First-principles data

* cubic LaPtSb (F4̄3m): GGA-PBEsol compression modulus 97 GPa
* tetragonal InGa₂N₃ (I4̄m2): GGA-PBEsol compression modulus 167 GPa